{"formula": "ordered Sc3Bi2Se0.5S0.5", "sg": "C2/m", "xc": "HSE06", "formation energy per atom [eV per atom]": -1.1}
{"formula": "Li6BiSb", "sg": "Pmmn", "case": "2 + 2 superlattice", "xc": "PBEsol", "remark": "doubtful", "average electron effective mass [m₀]": 0.36}
{"formula": "ScInAlN3", "sg": "P3m1", "xc": "OFR2", "harmonic mean of the directional hole effective masses [m₀]": 0.690}
{"formula": "Zr4NiCu", "sg": "Cmmm", "xc": "PBEsol", "formation energy per atom [eV per atom]": -0.2}
{"formula": "Na2CaHfTe4", "sg": "P2/m", "xc": "revTPSS", "remark": "doubtful: it includes the strain energy of another functional's geometry", "formation energy per atom [eV per atom]": -1.1}
{"formula": "TaZrMn4", "sg": "F-43m", "xc": "PBEsol", "remark": "without LO-TO splitting", "maximum zone-center phonon frequency (no LO-TO splitting) [cm-1]": 344}
{"formula": "A15 Ta3Au", "sg": "Pm-3n", "case": "+1% uniaxial strain along [001]", "xc": "r²SCAN", "theoretical VBM–CBM gap [eV]": 0.0, "expt.": "unstrained Ta3Au (A15, Pm-3n): band gap = 0 eV (a metal, no gap)"}
{"formula": "SrCa2In2As4", "sg": "C2/m", "xc": "HISS", "theoretical direct band gap [eV]": 1.444}
{"formula": "MgCeSn", "sg": "I4/mmm", "xc": "PET-OMat-S (machine-learned potential)", "volume per atom [Å3/atom]": 28}
{"formula": "BaPbO3", "sg": "R3m", "xc": "HSE06", "near-Fermi-level density of states (DOS, window half-width ≈ 0.2 eV) [states/eV per atom]": 0.084}
{"formula": "AsSI", "sg": "P21/m", "xc": "PBEsol+D3(BJ)", "theoretical direct band gap [eV]": 1.329}
{"formula": "Hf2RhCu", "sg": "P4/mmm", "xc": "LDA", "remark": "doubtful: it includes the strain energy of another functional's geometry", "formation energy per atom [eV per atom]": -0.5}
{"formula": "SrCaAuBi", "sg": "F-43m", "xc": "PBEsol", "theoretical VBM–CBM gap [eV]": 0.2}
{"formula": "Sn2AsS", "sg": "R-3m", "xc": "PBEsol", "volume per atom [Å3/atom]": 23}
{"formula": "3R-WS2", "sg": "R3m", "case": "-2.4% biaxial strain in the (0001) plane", "xc": "r²SCANh", "theoretical VBM–CBM gap [eV]": 1.7, "expt.": "unstrained WS2 (3R, R3m): optical gap = 2.07 eV"}
{"formula": "ordered AlP0.5As0.5", "sg": "I-42d", "xc": "r²SCAN", "remark": "doubtful", "average electron effective mass [m₀]": 0.32}